With r²SCAN, we obtain for orthorhombic Sc6CuZn5 (Cmmm, no. 65) a reflectance (450 nm) of 45 %, a reflectance (550 nm) of 46 %, a reflectance (633 nm) of 47 % and a reflectance (650 nm) of 48 %.
With r²SCAN, we obtain for cubic V6NiGe (Pm-3, no. 200) a reflectance (450 nm) of 59 %, a reflectance (550 nm) of 65 %, a reflectance (633 nm) of 68 % and a reflectance (650 nm) of 68 %.